Simulation summary

DFT-LDA run on Rb2TaCl6(111) surface (Fm-3m), 17.2-Å-thick slab (remark: doubtful) finished: work function = 3.63 eV
GGA-PBEsol run on PdNiSn4 (P21/c) finished: lowest optical phonon at the zone centre (negative if imaginary) = 29.77 cm⁻¹
HSE06 hybrid DFT run on VCuAl (P4/nmm) finished: density of states within about 0.2 eV of the Fermi level = 0.341 states/eV per atom
r2SCAN meta-GGA run on Y5FeTe4 (I4/m) finished: density of states within about 0.4 eV of the Fermi level = 0.568 states/eV per atom
HSEsol run on Hf2TiNi4Ge4 (Immm) finished: density of states within about 0.4 eV of the Fermi level = 0.266 states/eV per atom
r2SCAN meta-GGA run on Zr2CrIr2CuAl2 (P-4m2) finished: lattice constant a = 4.383 Å, lattice constant c = 6.556 Å
r2SCAN meta-GGA run on ordered Ge0.125Si0.875 (R3m), neutral silicon monovacancy (site 7 of 14), 48 atoms per supercell (remark: doubtful: a label or description may not fit the structure that was computed) finished: mean outward shift of the defect site's first shell of neighbours = -0.576 Å
HSE06 hybrid DFT run on MgScPt(001) surface (Pnma), 8.3-Å-thick slab finished: density of states within about 0.2 eV of the Fermi level = 0.452 states/eV per atom
SevenNet-l3i5 (machine-learned potential) run on Cs2CeIBr5 (Cm) finished: volume = 43.3 Å³/atom
SevenNet-0 (machine-learned potential) run on HfGe2BiO8 (I-4m2) finished: volume = 12.8 Å³/atom
r2SCAN meta-GGA run on La4CoTe2 (I4/mmm) finished: formation energy = -1.00 eV/atom
r2SCAN meta-GGA run on fergusonite CeNbO4(010) surface, 5.6-Å-thick slab finished: ionization energy = 4.19 eV